Computed values

r2SCAN run on Ba2Au4AlSi3 (space group P-4m2) finished: bulk elastic modulus = 81 GPa
r2SCAN+rVV10 run on SnCl4·5H2O (space group C2/c) finished: energy separation ΔE to the next valence band = 0.00 eV
r2SCAN run on Ag(BF4)F (space group C2/c) finished: second-order elastic constant C46 = 0.3 GPa
r2SCAN+rVV10 run on Cs3SnS3 (space group C2/c) finished: Sn–S nearest-neighbor distance = 2.39 Å, Cs–S nearest-neighbor distance = 3.40 Å
r2SCAN run on ScPd7Ga2 (space group I4/mmm) finished: volume per atom = 16.1 Å^3/atom
r2SCAN run on Co5PdPt2 (space group I4/mmm) finished: magnetic moment on the palladium atom = 0.36 Bohr magnetons, magnetic moment on the platinum atom = 0.38 Bohr magnetons
r2SCAN+rVV10 run on Rb2CuSbCl6 (space group Fm-3m) finished: Cu–Cl nearest-neighbor distance = 2.46 Å, Sb–Cl nearest-neighbor distance = 2.65 Å, Rb–Cl nearest-neighbor distance = 3.61 Å
r2SCAN+rVV10 run on PuBr2Cl4 (space group C2/m) finished: CBM effective mass = 9.90 m_0
HSE06 run on K3LaAc2S6 (space group C2/m) finished: computed direct gap Eg^dir = 3.77 eV, computed band gap in the presence of spin-orbit coupling = 3.59 eV, computed smallest direct gap including spin–orbit coupling (SOC) = 3.72 eV
r2SCAN run on Cu5GaSe6 (space group Fmm2) finished: occupied Se 4p band centre relative to EF = -3.25 eV
r2SCAN run on Na5Mg2Tl4 (space group P2/m) finished: ⟨q_Bader⟩(Na) = 0.74 e, ⟨q_Bader⟩(Mg) = 1.22 e, ⟨q_Bader⟩(Tl) = -1.53 e
r2SCAN run on Sr5Ag5Zn2 (space group C2/m) finished: shear modulus G = 12.2 GPa, elastic modulus (E) = 32.6 GPa, lateral contraction ratio ν = 0.34, density = 5.33 g/cm^3, modulus of hydrostatic compression = 33.3 GPa, universal anisotropy index A^U = 0.92
r2SCAN+rVV10 run on La3AgN (space group Pnma) finished: volume per atom = 25.8 Å^3/atom
r2SCAN run on Pd16Se7 (space group I-43m) finished: CIELAB lightness L* = 73, colour parameter a* = 2, CIE b* = 7, CIELAB chroma = 7
r2SCAN+rVV10 run on CeOI (space group P4/nmm) finished: computed direct gap Eg^dir = 0.54 eV, computed band gap in the presence of spin-orbit coupling = 0.52 eV
r2SCAN run on MgNi2Ga (space group P4/mmm) finished: ωp = 6.36 eV, rms Fermi velocity ⟨v_F²⟩^(1/2) = 6.17 ×10⁵ m/s, product of resistivity and mean free path = 7.75 ×10⁻¹⁶ Ω m², minimum plasma frequency = 6.06 eV, maximum plasma frequency = 6.51 eV, ρλ product along the best axis = 7.42 ×10⁻¹⁶ Ω m²